Simulation summary

We ran PBEsol on YScSi2O7 [C2] (ordered C2 structure with 100% unlike-atom pairs) and found that its calculated energy band gap is 4.8 eV.
When ordered Al0.5In0.5N [P-4m2] is calculated with PW91, the calculated energy band gap is 1.0 eV. In experiments on Al0.5In0.5N (alloy, wurtzite, P63mc), the optical gap is 2.56 eV (film, sputtered on sapphire, degenerate n-type 10^20-10^21 cm-3, Burstein-Moss shifted).
We ran PBEsol on NaBiV4O12 [P-1] (P = 5 GPa) and found that its calculated energy band gap is 1.3 eV.
We ran PBE on Hg-1223 (HgBa2Ca2Cu3O8) (+1.5% biaxial strain parallel to (100)) and found that its calculated energy band gap is 0.0 eV.
When ordered Ta0.5Nb0.5S4 [P422] (shear strain of +2.4% between the [100] and [001] directions) is calculated with r2SCAN, the calculated energy band gap is 0.0 eV.
When orthorhombic chromium monoboride ([010] axis strained uniaxially by -2%) is calculated with WC, the calculated energy band gap is 0.0 eV. When unstrained CrB (orthorhombic, Bf type, Cmcm) is measured, the band gap is 0 eV (metallic, no gap).
We ran HSE06@PBE on Zn2CdWO6 [Imm2] and found that its calculated energy band gap is 3.0 eV.
When a sheet of CuO is calculated with PW91 (remark: doubtful: a missing or small moment may come from starting with too little spin, or none), the calculated energy band gap is 0.0 eV.
When ordered Ge2.5Si0.5N4 [Pm] (+2.25% strain along [010], no Poisson relaxation) is calculated with BLYP+D3, the calculated energy band gap is 1.9 eV.
When wurtzite GaAs [P63mc] (+4.5% shear strain between [11-20] and [1-100]) is calculated with HSE06@PBE, the calculated energy band gap is 1.0 eV. When unstrained GaAs (phase not stated) is measured, the band gap is 1.4 eV (direct, absorption edge).
We ran PBE0 on ordered Ge0.875Si0.125 [P3m1] and found that its calculated energy band gap is 1.3 eV.
We ran RPBE on Ti2Nb2CN3 [Pmmm] (biaxially strained by +2% in the (100) plane, cell otherwise fixed) and found that its calculated energy band gap is 0.0 eV.